{"formula": "Sn transport along the (11-22)/[1-100] symmetric tilt grain boundary in hexagonal close-packed Ru", "xc": "r²SCAN", "remark": "this method missed its lab check", "E(substitutional Sn) − E(most stable Sn state there) [eV]": 0.00, "relative energy of the substitutional Sn–vacancy pair on Ru sites, referenced to the most stable Sn state there [eV]": 1.80}
{"formula": "Sn diffusion along the coincidence-site-lattice interface between Cu(111) and Ti(0001)", "case": "heterointerface cell of 4:3 surface cells at 30°, Ti lattice strained to fit by -0.6% and -0.6%", "xc": "GGA-PBEsol", "remark": "the same calculation in r2SCAN missed its lab check; an idealized interface", "E(substitutional Sn) − E(most stable Sn state there) [eV]": 0.00, "relative energy of the substitutional Sn–vacancy pair on Cu sites, referenced to the most stable Sn state there [eV]": 0.32}